DFT results

Ni2ZnP in Pnma, #62
functional: DFT-r2SCAN
reflectance (450 nm): 43 %
reflectance (550 nm): 47 %
reflectance (633 nm): 50 %
reflectance (650 nm): 50 %

C12H44Cl12In2N6O4 in P-1, #2
functional: r2SCAN+rVV10
field gradient Vzz (In): 1.63 ×10²¹ V/m²
field gradient's asymmetry (In): 0.71
quadrupole coupling size (In): 30.4 MHz
highest NQR line (In): 4.85 MHz